Simulation summary

trigonal Zn₄S₃Se [P3m1]
functional: DFT-LDA
theoretical widest gap in the density of states around EF: 1.880 eV
theoretical ε(lowest unoccupied) − ε(highest occupied): 1.880 eV

monoclinic Si₅GeN₈ [Cc], Ga-for-Si substitution (GaSi) (site 2 of 5), on 1 of 10 sublattice sites
functional: r²SCAN
remark: doubtful: the moment doesn't fit the electron count, so bands are partly filled on this k-mesh
theoretical widest gap in the density of states around EF: 4.710 eV
theoretical ε(lowest unoccupied) − ε(highest occupied): 0.000 eV

tetragonal ScInN₂ [P4/mmm]
functional: PBE0
theoretical widest gap in the density of states around EF: 2.073 eV
theoretical ε(lowest unoccupied) − ε(highest occupied): 2.073 eV

orthorhombic SnSi₂C₃ [Imm2]
functional: GGA-PBE
theoretical widest gap in the density of states around EF: 1.106 eV
theoretical ε(lowest unoccupied) − ε(highest occupied): 1.106 eV

HfO2 [P42/nmc], neutral O vacancy, 24-atom cell
functional: r²SCAN
theoretical widest gap in the density of states around EF: 2.976 eV
theoretical ε(lowest unoccupied) − ε(highest occupied): 1.713 eV
expt.: HfO2 (phase not stated): band gap 5.6 eV (approximate, gate dielectric)

rutile-type calcium dibromide [P4₂/mnm], neutral Ca monovacancy (VCa), 24-atom supercell
functional: r²SCAN
theoretical widest gap in the density of states around EF: 5.027 eV
theoretical ε(lowest unoccupied) − ε(highest occupied): 0.000 eV

hexagonal Ga₃PAs₂ [P6₃mc], In-for-Ga substitution (InGa) (next to 4 As), on 1 of 18 sublattice sites
functional: HSE06@PBE
theoretical widest gap in the density of states around EF: 1.446 eV
theoretical ε(lowest unoccupied) − ε(highest occupied): 1.446 eV

beta-trisilicon tetranitride [P6₃/m], Ge-for-Si substitution (GeSi), on 1 of 12 sublattice sites
functional: PW91
theoretical widest gap in the density of states around EF: 4.010 eV
theoretical ε(lowest unoccupied) − ε(highest occupied): 4.010 eV
expt.: undoped Si3N4 (amorphous): band gap 4.8 eV (photoelectron spectroscopy)